{"compound": "am-HfO2 with a surface F concentration of 6.7 at./nm²", "system": "F atom (bonded to B) of intact adsorbed BF3, surface coverage 0.84 nm⁻²", "method": "PBEsol ΔSCF on r²SCAN+rVV10 geometries", "remark": "not checked against measurements; one small patch, and a learned potential made the glass; the surface is metastable, as it has a lower form", "ΔBE(F 1s) vs. F bonded to B in BF3(g) [eV]": -3.01}
{"compound": "clean Ir(111) surface", "system": "F atom (bonded to C; one of 6 alike) of intact adsorbed hexafluorobutadiene, surface coverage 0.98 nm⁻²", "method": "PBEsol ΔSCF on r²SCAN+rVV10 geometries", "remark": "not checked against measurements", "ΔE_B(F 1s) + Φ(adsorbate-free surface), relative to the average over 6 F bonded to C in gaseous C4F6 [eV]": -3.48}
{"compound": "clean Pt(111) surface", "system": "F atom (in ClF; bonded to Cl) of reacted ClF3 (split into ClF (on Pt) and 2 × F (on Pt)), surface coverage 0.94 nm⁻²", "method": "RPBE ΔSCF on r²SCAN+rVV10 geometries", "remark": "not checked against measurements; other products may be lower", "ΔE_B(F 1s) + Φ(adsorbate-free surface), relative to the average over 3 F bonded to Cl in gaseous ClF3 [eV]": -4.36}
{"compound": "F-covered Si(100)-p(2×1) with all dimers doubly occupied (one F per dimer Si)", "system": "F atom (bonded to Si of the surface) of reacted hexafluorobutadiene (split into C4F5 (on Si) and F (on Si)), surface coverage 0.85 nm⁻²", "method": "r²SCAN ΔSCF on r²SCAN+rVV10 geometries", "remark": "not checked against measurements; other products may be lower", "F 1s CLS relative to the F atom bonded to C in gas-phase C4F6, d(F–C) 1.35 Å [eV]": -1.39, "initial-state part of the F 1s shift (relative to F bonded to C in gaseous C4F6, F-C 1.35 Å) [eV]": 0.51, "final-state (screening) part of the F 1s shift (relative to F bonded to C in gaseous C4F6, F-C 1.35 Å) [eV]": -1.90}
{"compound": "clean (111) facet of bixbyite-structured Y2O3", "system": "F atom (in F5Mo; bonded to Mo, and to Y of the surface) of reacted MoF6 (split into F5Mo (on O and Y) and F (on Y)), surface coverage 0.52 nm⁻²", "method": "HSE06 ΔSCF on r²SCAN+rVV10 geometries", "remark": "not checked against measurements; other products may be lower; less sure, as electrons probably drifted into a level that the hole pulls down", "ΔBE(F 1s) vs. F bonded to Mo in MoF6(g) [eV]": -2.76}
{"compound": "amorphous Al2O3 bearing 7.2 OH groups per square nanometer", "system": "F atom (in a molecule with no bond to the surface; bonded to C; one of 8 alike) of intact adsorbed octafluorocyclobutane, surface coverage 0.90 nm⁻²", "method": "r²SCAN ΔSCF on r²SCAN+rVV10 geometries", "remark": "not checked against measurements; one small patch, and a learned potential made the glass; the surface is metastable, as it has a lower form; a bond of the surface opens", "ΔBE(F 1s) vs. F bonded to C in C4F8(g) [eV]": -1.33, "F 1s CLS in the initial-state approximation, relative to F bonded to C in isolated C4F8 molecules [eV]": -0.17, "F 1s BE shift due to final-state effects, referenced to F bound to C in C4F8 vapor [eV]": -1.16}
{"compound": "clean (110)-oriented RuAl surface", "system": "F atom (bonded to Al and 2 Ru of the surface) of reacted SF4 (split into FS (on Ru), F (on Al) and 2 × F (on Al and Ru)), surface coverage 1.00 nm⁻²", "method": "r²SCAN ΔSCF on r²SCAN+rVV10 geometries", "remark": "not checked against measurements; other products may be lower", "ΔE_B(F 1s) + Φ(adsorbate-free surface), relative to the average over 4 F bonded to S in gaseous SF4 [eV]": -4.97, "initial-state part of the F 1s shift (relative to F bonded to S in gaseous SF4, a mean over 4 such atoms, after adding the adsorbate-free surface's work function) [eV]": -1.54, "final-state (screening) part of the F 1s shift (relative to F bonded to S in gaseous SF4, a mean over 4 such atoms, after adding the adsorbate-free surface's work function) [eV]": -3.43}
{"compound": "hydroxylated anatase TiO2 (001) facet with 4.7 singly coordinated OH groups per nm²", "system": "F atom (bonded to Hf) of intact adsorbed HfF4, surface coverage 0.78 nm⁻²", "method": "r²SCAN ΔSCF on r²SCAN+rVV10 geometries", "remark": "not checked against measurements; the real surface's full reconstruction is left out", "ΔBE(F 1s) vs. F bonded to Hf in HfF4(g) [eV]": -2.90, "F 1s CLS in the initial-state approximation, relative to F bonded to Hf in isolated HfF4 molecules [eV]": -1.32, "F 1s BE shift due to final-state effects, referenced to F bound to Hf in HfF4 vapor [eV]": -1.58}
{"compound": "TiN(111) with a complete O monolayer at the would-be N positions and 1/3 ML of H bound to O", "system": "F atom (in HF, which has no bond to the surface; bonded to H; donating an H bond to O) of reacted hexafluorobutadiene (split into C4HF5 (with H from the slab, with no bond to the surface) and HF (with H from the slab, with no bond to the surface)), surface coverage 1.08 nm⁻²", "method": "r²SCAN ΔSCF on r²SCAN+rVV10 geometries", "remark": "not checked against measurements; an idealized termination; other products may be lower", "ΔE_B(F 1s) + Φ(adsorbate-free surface), relative to gaseous C4F6 F bonded to C at 1.35 Å [eV]": -4.82, "initial-state part of the F 1s shift (relative to F bonded to C in gaseous C4F6, F-C 1.35 Å, after adding the adsorbate-free surface's work function) [eV]": -3.97, "final-state (screening) part of the F 1s shift (relative to F bonded to C in gaseous C4F6, F-C 1.35 Å, after adding the adsorbate-free surface's work function) [eV]": -0.85}
{"compound": "amorphous SiO2 with 4.1 OH per nm²", "system": "F atom (in F3Nb; bonded to Nb; one of 3 alike) of the adsorbed product of the step O-H* + O-NbF4* → (O)2NbF3* + HF (earlier: NbF5 monomer binds at O-H and loses F as HF), coverage 0.69 per nm²", "method": "r²SCAN ΔSCF on r²SCAN+rVV10 geometries", "remark": "not checked against measurements; one small patch, and a learned potential made the glass; the surface is metastable, as it has a lower form; the product may have lower forms", "ΔBE F 1s vs. gaseous NbF5 reference averaged over 5 F atoms bonded to Nb [eV]": -1.85, "initial-state term of the F 1s core-level binding-energy shift relative to F with an Nb neighbour in gaseous NbF5, averaged over 5 such atoms [eV]": -0.72, "final-state effect on the F 1s BE shift, referenced to F bonded to Nb in the gas-phase NbF5 molecule (average of 5 such atoms) [eV]": -1.13}
{"compound": "clean Co(0001) surface", "system": "F atom (bonded to Hf; one of 2 alike) of intact adsorbed HfF4, surface coverage 1.19 nm⁻²", "method": "PBEsol ΔSCF on r²SCAN+rVV10 geometries", "remark": "not checked against measurements", "ΔBE(F 1s) vs. F bonded to Hf in HfF4(g) (adsorbate-free surface work function Φ added) [eV]": -3.00}
{"compound": "bare β-Si3N4 (0001) surface", "system": "F atom (in F2S; bonded to S; F-S 1.54 Å) of reacted SF6 (split into F2S (on N) and 4 × F (on Si)), surface coverage 0.67 nm⁻²", "method": "PBEsol ΔSCF on r²SCAN+rVV10 geometries", "remark": "not checked against measurements; the surface is metastable, as it has a lower form; other products may be lower", "ΔBE(F 1s) vs. F bonded to S in SF6(g) [eV]": -1.26}
{"compound": "Ru(0001), with a quarter layer of O in hcp hollows (2×2)", "system": "F atom (in F3S; bonded to S; one of 3 alike) of reacted SF4 (split into F3S (on Ru) and F (on Ru)), coverage 0.99 per nm²", "method": "PBEsol ΔSCF on r²SCAN+rVV10 geometries", "remark": "not checked against measurements; other products may be lower", "ΔE_B(F 1s) + Φ(adsorbate-free surface), relative to the average over 4 F bonded to S in gaseous SF4 [eV]": -2.55}
{"compound": "(0001)-oriented hexagonal La2O3 with a hydroxylated surface carrying 10.0 OH sites per nm²", "system": "F atom (bonded to La of the surface; accepting 3 H bonds from O) of reacted F2 (split into 2 × F (on La)), surface coverage 0.83 nm⁻²", "method": "r²SCAN ΔSCF on r²SCAN+rVV10 geometries", "remark": "not checked against measurements; one of several forms of this termination; the surface is metastable, as it has a lower form; other products may be lower; a little less sure, as it converged slowly", "F 1s binding energy shift relative to F bonded to F in gas-phase F2 [eV]": -10.16, "F 1s final-state shift with respect to F bound to F in gas-phase F2 [eV]": -2.98}
{"compound": "clean (100)-oriented MgO surface", "system": "F atom (bonded to Cl) of intact adsorbed ClF3, surface coverage 0.71 nm⁻²", "method": "PBEsol ΔSCF on r²SCAN+rVV10 geometries", "remark": "not checked against measurements; at best metastable, as a reacted form is lower; less sure, as electrons probably drifted into a level that the hole pulls down", "F 1s XPS peak shift on the binding-energy scale (zero at F bonded to Cl in gas-phase ClF3, with its heavy neighbor 1.61 Å away) [eV]": -6.10}
{"compound": "bare β-Ga2O3 (010) surface", "system": "F atom (in F5W; bonded to W; F-W 1.87 Å; one of 2 alike) of reacted WF6 (split into F5W (on Ga and O) and F (on Ga)), surface coverage 0.73 nm⁻²", "method": "PBEsol ΔSCF on r²SCAN+rVV10 geometries", "remark": "not checked against measurements; the surface is metastable, as it has a lower form; other products may be lower", "ΔBE(F 1s) vs. F bonded to W in WF6(g) [eV]": -2.29}